Crystal	Space group	Functional	Density [g/cm³]	States at Fermi level [per eV per atom]
orthorhombic PtTm3	Pnma	r2SCAN	11.21	0.95